## amorphous indium-zinc oxide (2:1 In:Zn), In atom (neighbours O at 2.18, 2.19, 2.20, 2.20 and 2.23 Å; H at 1.92 Å; nearest metal In at 3.03 Å; 1.92 Å from the defect) at an O vacancy holding one H (charge -1; as H on metal; the missing O was bonded to 3 In; nearest metals In at 1.7 Å, In at 1.9 Å, In at 2.2 Å, In at 3.3 Å and In at 3.7 Å)
LAK on r2SCAN geometries results
remark: such values missed their lab check, which had only other elements; a learned potential made the glass; it may ionize in a larger cell; metals trap two of the electrons, and in HSE06 such forms are almost never as stable as charge +1
¹¹⁵In nuclear quadrupole coupling constant (C_Q): 95 MHz
asymmetry parameter of the nuclear quadrupole interaction: 0.64

## amorphous indium-gallium oxide (2:1 In:Ga), In atom (neighbours O at 2.08, 2.14, 2.17, 2.17, 2.24 and 2.29 Å; nearest metal Ga at 3.23 Å; 2.13 Å from the defect) at an O vacancy (charge +2; the missing O was bonded to 3 In; nearest metals In at 1.8 Å, In at 2.1 Å, In at 2.5 Å, In at 3.3 Å and Ga at 3.3 Å)
LAK on r2SCAN geometries results
remark: such values missed their lab check, which had only other elements; a learned potential made the glass; includes a lasting rearrangement of the glass
¹¹⁵In nuclear quadrupole coupling constant (C_Q): -175 MHz
asymmetry parameter of the nuclear quadrupole interaction: 0.27